Within Boltzmann equation in PET-MAD (on a structure that the potential relaxed and DFT didn't), Ti2Ru3Sb2 in R3m (temperature: 300) is found to have a phonon mean free path at 50% cumulative lattice thermal conductivity at 300 K (BTE, machine-learning potential) of 53.8 nm.
RhAsTe in P213 (temperature: 300, grain: 50) was studied in Boltzmann equation in PET-MAD (on a structure that the potential relaxed and DFT didn't), where its phonon mean free path at 50% cumulative lattice thermal conductivity at 300 K (BTE, machine-learning potential) equals 82.5 nm and its mean phonon thermal conductivity κph at 300 K and 50 nm grain size from the Boltzmann transport equation with a machine-learned interatomic potential equals 7.5 W/(m·K).